First-principles data

| Crystal | Symmetry | Method | Remark | E$_{form}$ [eV atom⁻¹] |
|---|---|---|---|---|
| In$_2$Al$_2$N$_3$Sb | Pmm2 | r2SCAN+rVV10+SOC | - | -0.49 |
| Cs$_2$Rb$_2$BeAsP | R3m | PET-OMAD-S (machine-learned potential) | - | -0.36 |
| Mo$_6$CuAg | Pm$\bar{3}$ | DFT-r2SCAN | - | 0.30 |
| WNi | Cmcm | DFT (LDA) | - | -0.03 |
| YAuF6 | R-3, no. 148 | DFT-PBEsol | - | -2.37 |
| NbAsP | C2/m | DFT (LDA) | - | -0.70 |
| SrCo2Ga2 | I4/mmm | r2SCAN-L | doubtful: it includes the strain energy of another functional's geometry | -0.22 |
| Ti$_2$VGeSi$_5$ | C2 | r2SCAN+SOC | - | -0.45 |